DFT results

Formula & Case & Theory & Remark & ΔE of ligand uptake [eV] \\
\hline
clean bixbyite In2O3(111) & reaction InCl3* + TMEDA(g) → InCl3(TMEDA)* (TMEDA = tetramethylethylenediamine) at a top In atom (originally bonded to 5 O), 1.78 nm² supercell & r2SCAN+rVV10 & not checked against measurements; a state may be metastable; the last uptake includes an O atom's return to its site & -1.83 \\
(11-20) surface of α-AlF3 & reaction AlH2* + F* + SiH4(g) → AlH3* + SiH3F(g) at a top Al atom (originally bonded to 5 F), 1.39 nm² supercell & rev-vdW-DF2//r2SCAN+rVV10 & not checked against measurements; a state may be metastable & 1.03 \\
crystalline SiO2 in the α-cristobalite form, (101) face, with 4.9 F atoms/nm² & reaction Si* + F* + CF3COOH(g) → Si(CF3COO)* + HF(g) at a top Si atom (originally bonded to 3 O and 1 F), 1.63 nm² supercell & RPBE//r2SCAN+rVV10 & not checked against measurements & 0.81 \\
F-terminated α-Al2O3(0001) (15.3 F/nm²) & reaction Al* + F* + HBr(g) → AlBr* + HF(g) at a top Al atom (originally bonded to 3 O and 3 F), 1.37 nm² supercell & r2SCAN+rVV10 & not checked against measurements & 1.44 \\
bare monoclinic ZrO2(-111) & reaction Zr* + CF3COOH(g) → Zr(CF3COO)* + H* (on O) at a top Zr atom (originally bonded to 6 O), 1.33 nm² cell & RPBE//r2SCAN+rVV10 & not checked against measurements & -1.55 \\
fluorinated m-ZrO2(-111) with 18.0 F/nm² & reaction Zr(hfac)* + F* + Hhfac(g) → Zr(hfac)2* + HF(g) at a top Zr atom (originally bonded to already come out onto the surface, 6.4 Å from its site, and has 6 F), 1.33 nm² cell of a rebuilt version of the surface & RPBE//r2SCAN+rVV10 & not checked against measurements; crowded by its periodic images; the surface has many rebuilt forms, and lower ones may exist; the surface is metastable, as it has a lower form & 0.25 \\
non-crystalline HfF4 & reaction Hf* + pyridine(g) → Hf(py)* (py = pyridine) at a top Hf atom (originally bonded to 6 F), 1.39 nm² supercell & RPBE//r2SCAN+rVV10 & not checked against measurements; one site of one small amorphous model & -0.75 \\
amorphous HfO2 with an unpassivated surface & reaction Hf(OCH3)3* + CH3OH(g) → Hf(OCH3)4* + H* (on O) at a top Hf atom (originally bonded to 5 O), 1.19 nm² supercell & ωB97M-V//r2SCAN+rVV10 & not checked against measurements; a state may be metastable; one patch of a glass that a learned potential made & -0.63 \\
InF3(01-12) & reaction InBr2* + F* + SiBr4(g) → InBr3* + SiFBr3(g) at a top In atom (originally bonded to 6 F), 1.17 nm² cell & rev-vdW-DF2//r2SCAN+rVV10 & not checked against measurements; a state may be metastable & -0.51 \\
clean MgO(100) surface & reaction Mg* + Hacnac(g) → Mg(acnac)* + H* (on O) (acnac = 4-iminopent-2-en-2-olate) at a top Mg atom (originally bonded to 5 O), 1.41 nm² supercell & rev-vdW-DF2//r2SCAN+rVV10 & not checked against measurements & -0.72 \\
hexacoordinate site on the (100) face of ScF3 & reaction Sc* + F* + Hacac(g) → Sc(acac)* + HF(g) at a top Sc atom (originally bonded to 6 F), 1.62 nm² supercell & RPBE//r2SCAN+rVV10 & not checked against measurements & -0.15 \\
SnF4(001) & reaction Sn* + F* + Sn(acac)2(g) → Sn(acac)* + SnF(acac)(g) at a top Sn atom (originally bonded to 6 F), 1.65 nm² cell & RPBE//r2SCAN+rVV10 & not checked against measurements & -0.38 \\
β-ZrF4(100) plus one ZrF4 formula unit & reaction Zr* + pyridine(g) → Zr(py)* (py = pyridine) at the added Zr atom (originally bonded to 6 F), 1.54 nm² supercell & r2SCAN+rVV10 & not checked against measurements & -1.69 \\
bare (110) surface of rutile SnO2 & reaction Sn* + Hhfac(g) → Sn(hfac)* + H* (on O) at a top Sn atom (originally bonded to 5 O), 1.29 nm² supercell & ωB97M-V//r2SCAN+rVV10 & not checked against measurements; sensitive to the slab's thickness & -3.42 \\
bare (010) surface of β-Ga2O3 & reaction Ga(hfac)* + Hhfac(g) → Ga(hfac)2* + H* (on O) at a top Ga atom (originally bonded to 3 O), 1.37 nm² supercell & RPBE//r2SCAN+rVV10 & not checked against measurements; a state may be metastable; crowded by its periodic images; the surface is metastable, as it has a lower form & -1.91 \\
Co(0001) with an adatom & reaction Co* + PF3(g) → Co(PF3)* at the added Co atom (originally bonded to 3 Co), 1.31 nm² supercell & rev-vdW-DF2//r2SCAN+rVV10 & not checked against measurements; a state may be metastable & -1.03 \\
β-ZrF4(100) surface & reaction Zr(CH3)2* + F* + CH4(g) → Zr(CH3)3* + HF(g) at a top Zr atom (originally bonded to 6 F), 1.54 nm² supercell & RPBE//r2SCAN+rVV10 & not checked against measurements & 3.21 \\
ZnF2 (110) surface & reaction Zn* + pyridine(g) → Zn(py)* (py = pyridine) at a top Zn atom (originally bonded to 5 F), 1.65 nm² supercell & r2SCAN+rVV10 & not checked against measurements & -1.75 \\
MgF2 (110) surface & reaction Mg* + F* + HI(g) → MgI* + HF(g) at a top Mg atom (originally bonded to 5 F), 1.58 nm² supercell & RPBE//r2SCAN+rVV10 & not checked against measurements & 0.83 \\
NiCl2 (10-14) surface & reaction Ni* + THF(g) → Ni(THF)* at a top Ni atom (originally bonded to 5 Cl), 1.44 nm² supercell & ωB97M-V//r2SCAN+rVV10 & not checked against measurements & -1.16 \\
LaF3 (0001) surface & reaction La* + NH3(g) → La(NH3)* at a top La atom (originally bonded to 9 F), 1.33 nm² supercell & RPBE//r2SCAN+rVV10 & not checked against measurements & -0.44 \\
clean wurtzite ZnO(10-10) surface & reaction Zn* + Hdmae(g) → Zn(dmae)* + H* (on O) (dmae = 2-dimethylaminoethoxide) at a top Zn atom (originally bonded to 3 O), 1.34 nm² supercell & HSE06-D3(BJ)//r2SCAN+rVV10 & not checked against measurements & -2.27 \\
BaF2 (111) surface & reaction Ba* + F* + HI(g) → BaI* + HF(g) at a top Ba atom (originally bonded to 7 F), 1.48 nm² supercell & HSE06-D3(BJ)//r2SCAN+rVV10 & not checked against measurements & -0.64 \\
bare NiO(100) & reaction Ni(Me2amd)* + H(Me2amd)(g) → Ni(Me2amd)2* + H* (on O) (Me2amd = N,N'-dimethylacetamidinate) at a top Ni atom (originally bonded to 5 O), 1.38 nm² cell & r2SCAN+rVV10 & not checked against measurements; crowded by its periodic images & -1.11 \\
bare (110) surface of rutile TiO2 & reaction Ti(CF3COO)2* + CF3COOH(g) → Ti(CF3COO)3* + H* (on O) at a top Ti atom (originally bonded to 5 O), 1.15 nm² supercell & rev-vdW-DF2//r2SCAN+rVV10 & not checked against measurements; a state may be metastable; sensitive to the slab's thickness & -0.62 \\
AgCl (100) surface & reaction Ag* + Cl* + Hacac(g) → Ag(acac)* + HCl(g) at a top Ag atom (originally bonded to 4 Cl), 1.81 nm² supercell & rev-vdW-DF2//r2SCAN+rVV10 & not checked against measurements; the whole slab distorted, so it may not be the real surface & 0.82 \\
GaF3(01-12) at its fivefold site & reaction Ga(OCH3)* + F* + CH3OH(g) → Ga(OCH3)2* + HF(g) at a top Ga atom (originally bonded to 5 F), 2.01 nm² cell & r2SCAN+rVV10 & not checked against measurements; a state may be metastable & 0.24 \\
β-PbF2(111) surface & reaction Pb* + F* + CH4(g) → Pb(CH3)* + HF(g) at a top Pb atom (originally bonded to 7 F), 1.35 nm² supercell & HSE06-D3(BJ)//r2SCAN+rVV10 & not checked against measurements & 2.62 \\